## tetragonal Zr₂Ni₃PtSi₄ (space group P4̄m2)
r2SCAN results
shortest Ni–Si bond length: 2.20 Å
shortest Pt–Si bond length: 2.37 Å
shortest Zr–Si bond length: 2.95 Å

## columbite-type MgNb₂O₆
r2SCAN results
average Bader volume of Mg: 4.7 Å^3
average Bader volume of Nb: 9.2 Å^3
average Bader volume of O: 13.2 Å^3

## BaSr2Ga (space group P4/mmm)
r2SCAN results
ωp: 2.89 eV
rms electron group velocity at EF: 4.90 ×10⁵ m/s
resistivity–mean free path product (ρλ): 30.6 ×10⁻¹⁶ Ω m²
lowest Drude plasma frequency: 0.51 eV
largest principal plasma frequency: 3.52 eV
ρ0λ along the best axis: 20.7 ×10⁻¹⁶ Ω m²

## Mn2P4O13 (space group C2221)
r²SCAN+U shifted to the HSE06 gap results
direct-transition absorption onset at α = 1 × 10⁴ cm⁻¹: 3.44 eV
calculated E_onset − Eg: 0.14 eV
direct-transition absorption onset at α = 10 × 10⁴ cm⁻¹: 3.99 eV
absorption coefficient at 589 nm from direct transitions: 0.00 per μm
ideal PCE at 0.5 μm absorber thickness (direct transitions only): 1.5 %

## orthorhombic Ti₄CuAl₃ (space group Pmma)
r2SCAN results
electric field gradient (EFG) Vzz at copper nuclei: -4.67 ×10²¹ V/m²
asymmetry parameter η of the Cu EFG tensor: 0.11
Cu NQCC (absolute value): 24.9 MHz
highest Cu NQR frequency: 12.5 MHz

## monoclinic Sc₆BiAs₂S₃ (space group C2/m)
r2SCAN results
density of states at the Fermi energy including spin-orbit interaction: 0.40 per eV per atom

## monoclinic Y₄CuSeS₂ (space group P2/m)
r2SCAN results
shortest Y–S bond length: 2.76 Å
shortest Y–Cu bond length: 2.80 Å
shortest Y–Se bond length: 2.87 Å

## orthorhombic ZnAl₃ (space group Cmmm)
r2SCAN results
mean atomic volume: 15.6 Å^3/atom